Crystal & Case & Theory & Remark & Relative enthalpy at 298 K (vs. separated reactants) [kJ mol⁻¹] \\
\hline
pre-reaction adduct in the vapor-phase ligand substitution Nb(CH₃)₃Cl₂ + SiH₃N(CH₃)₂ → Nb(N(CH₃)₂)(CH₃)₂Cl₂ + SiH₃CH₃ & S = 0 & PW6B95-D3(BJ)//ωB97X-D3(BJ) & not checked against measurements & -12.2 \\
the product complex of the gas-phase protolysis NiCp(NO) + HCl → NiCl(NO) + CpH & singlet & ωB97M-V//ωB97X-D3(BJ) & not checked against measurements; spin-contaminated & -11.8 \\
entrance-channel complex of the gas-phase MoO₂(NH₂)Cl + NH₃ → MoO₂(NH₂)₂ + HCl protolysis & S = 0 & PBE0-D3(BJ)//ωB97X-D3(BJ) & not checked against measurements & -54.8 \\
gas-phase TaF₅ + In(CH₃)₃ ligand-exchange product complex before dissociation into Ta(CH₃)F₄ and In(CH₃)₂F & S = 0 & r²SCAN-D4//ωB97X-D3(BJ) & not checked against measurements & -109.8 \\
gas-phase NiCl₂ + AlH(CH₃)₂ ligand-exchange product complex before dissociation into NiHCl and Al(CH₃)₂Cl & spin multiplicity 3 & PW6B95-D3(BJ)//ωB97X-D3(BJ) & not checked against measurements & -173.2 \\
reactant complex of the gas-phase protolysis Pt(CH3)2(cod) + (CH3)2NNH2 → Pt(CH3N(CH3)NH)(CH3)(cod) + CH4 & singlet; cod: 1,5-cyclooctadiene & PBE0-D3(BJ)//ωB97X-D3(BJ) & not checked against measurements & -29.0 \\
entrance-channel complex of the gas-phase Nb(CH₃)₃Cl₂ + CH₃OH → Nb(CH₃O)(CH₃)₂Cl₂ + CH₄ protolysis & S = 0 & PBE0-D3(BJ)//ωB97X-D3(BJ) & not checked against measurements & -20.2 \\
product complex of the gas-phase protolysis Al(CH3CH(CH3)O)(CH3)2 + CH3CH2OH → Al(CH3CH2O)(CH3)2 + CH3CH(CH3)OH & S = 0 & ωB97M-V//ωB97X-D3(BJ) & not checked against measurements & -89.4 \\
RuH₂(PF₃)₄···NH₂ pre-reaction complex for gas-phase abstraction leading to RuH(PF₃)₄ + NH₃ & spin doublet & r²SCAN-D4//ωB97X-D3(BJ) & not checked against measurements & -12.7 \\
intermediate in the gas-phase ligand metathesis ZrCl₄ + BBr₃ → ZrBrCl₃ + BBr₂Cl & singlet state, old and new bonds both present & ωB97M-V//ωB97X-D3(BJ) & not checked against measurements & -25.0 \\
reactant complex of the gas-phase ligand exchange WOF4 + SiH3N(CH3)2 → WO(N(CH3)2)F3 + SiH3F & S = 0 & r²SCAN-D4//ωB97X-D3(BJ) & not checked against measurements & -89.5 \\
reactant complex of the gas-phase oxidative addition Ir(Me-amd)(CO) + SiH2Cl2 → Ir(Me-amd)(SiH2Cl)Cl(CO) & singlet; Me-amd: N,N'-dimethylacetamidinate & ωB97M-V//ωB97X-D3(BJ) & not checked against measurements & -23.3 \\
the reactant complex of the gas-phase abstraction ScCl3 + GeH3 → ScCl2 + GeH3Cl & doublet & PW6B95-D3(BJ)//ωB97X-D3(BJ) & not checked against measurements & -51.0 \\
reactant complex of the gas-phase protolysis TiCpCl3 + N2H4 → Ti(NH2NH)Cl3 + CpH & S = 0 & ωB97M-V//ωB97X-D3(BJ) & not checked against measurements & -51.9 \\
intermediate in the gas-phase ligand metathesis Ta(CH₃O)₅ + AlCl₃ → Ta(CH₃O)₄Cl + Al(CH₃O)Cl₂ & singlet state, old and new bonds both present & PBE0-D3(BJ)//ωB97X-D3(BJ) & not checked against measurements & -206.5 \\
gas-phase PtH(CH₃)(CO)₂ + BH₃ ligand-exchange product complex before dissociation into PtH₂(CO)₂ and BH₂CH₃ & S = 0 & ωB97M-V//ωB97X-D3(BJ) & not checked against measurements & -102.1 \\
HfI₄···CH₃CH(CH₃)OH reactant complex on the gas-phase protonolysis pathway to Hf(CH₃CH(CH₃)O)I3 + HI & S = 0 & r²SCAN-D4//ωB97X-D3(BJ) & not checked against measurements & -77.2 \\
entrance-channel complex of the gas-phase NiCl₂ + PH₃ → Ni(PH₂)Cl + HCl protolysis & spin multiplicity 3 & ωB97M-V//ωB97X-D3(BJ) & not checked against measurements & -79.8 \\
reactant complex of the gas-phase reaction MoCp2 + B(OH)(OSiH3)2 → MoH(OB(OSiH3)2)Cp2 & triplet; second reactant: a molecular model of boron's hydroxyl; surface modeled: silica & PBE0-D3(BJ)//ωB97X-D3(BJ) & not checked against measurements & -30.6 \\
entrance-channel complex of the gas-phase Nb(CH₃)₃Cl₂ + N₂H₄ → Nb(NH₂NH)(CH₃)₂Cl₂ + CH₄ protolysis & S = 0 & PBE0-D3(BJ)//ωB97X-D3(BJ) & not checked against measurements & -55.4 \\
product complex of the gas-phase ligand exchange Ru(CH3)Cp(CO)2 + AlCl3 → RuCpCl(CO)2 + Al(CH3)Cl2 & S = 0 & PW6B95-D3(BJ)//ωB97X-D3(BJ) & not checked against measurements & -74.8 \\
intermediate of the gas-phase abstraction NiCl2 + GeH3 → NiCl + GeH3Cl & multiplicity 2, with the old bond retained and the new bond formed & PW6B95-D3(BJ)//ωB97X-D3(BJ) & not checked against measurements & -159.8 \\
prereaction complex for the ligand exchange NbH₃F₂(g) + BH₃(g) → NbH₄F(g) + BH₂F(g) & S = 0 & r²SCAN-D4//ωB97X-D3(BJ) & not checked against measurements & -178.1 \\
prereaction complex for the ligand exchange ZrF₄(g) + SiH(CH₃)₃(g) → ZrHF₃(g) + SiF(CH₃)₃(g) & S = 0 & r²SCAN-D4//ωB97X-D3(BJ) & not checked against measurements & -30.6 \\
reactant complex of the gas-phase reaction Hf(MeCp)2(CH3)2 + SiF(OH)(OSiH3)2 → Hf(OSiF(OSiH3)2)(MeCp)(CH3)2 + MeCpH & singlet; second reactant: a molecular model of a silanol beside a fluoride; surface modeled: silica; MeCpH: 1-methylcyclopentadiene & PBE0-D3(BJ)//ωB97X-D3(BJ) & not checked against measurements & -34.2 \\
product-complex minimum on the gas-phase potential energy surface for the protolysis PtF₆ + CH₃OH → Pt(CH₃O)F₅ + HF & spin multiplicity 3 & PBE0-D3(BJ)//ωB97X-D3(BJ) & not checked against measurements; strong spin-orbit coupling is left out & -168.8 \\
gas-phase GeCl₄ + In(CH₃)₃ ligand-exchange product complex before dissociation into GeCl₃CH₃ and In(CH₃)₂Cl & S = 0 & PBE0-D3(BJ)//ωB97X-D3(BJ) & not checked against measurements & -148.7 \\
gas-phase pre-insertion complex of WCl₅ and GeH₂ leading to W(GeH₂Cl)Cl₄ & spin doublet & PW6B95-D3(BJ)//ωB97X-D3(BJ) & not checked against measurements; strong spin-orbit coupling is left out & -122.2 \\
product complex of the gas-phase silylation MnCp2 + SiH4 → Mn(SiH3)Cp + CpH & sextet & PBE0-D3(BJ)//ωB97X-D3(BJ) & not checked against measurements; a ground state's spin is unsure & 61.5 \\
encounter complex of the gas-phase oxidative addition Ir(Me-amd)(CO)₂ + SiH₂Cl₂ -> IrH(Me-amd)(SiHCl₂)(CO)₂ & singlet; Me-amd: N,N'-dimethylacetamidinate & PW6B95-D3(BJ)//ωB97X-D3(BJ) & not checked against measurements & -26.3 \\
product complex of the gas-phase silylation ScCp2Cl + SiH4 → Sc(SiH3)CpCl + CpH & S = 0 & PBE0-D3(BJ)//ωB97X-D3(BJ) & not checked against measurements & 111.7 \\
entrance-channel complex of the gas-phase ScBrF₂ + HF → ScF₃ + HBr protolysis & S = 0 & r²SCAN-D4//ωB97X-D3(BJ) & not checked against measurements & -84.4 \\